Computed values

We ran PBE+D3 on Au4Ga4SSe7 [#156] (at 2 GPa) and found that its computed electronic band gap is 0.00 eV.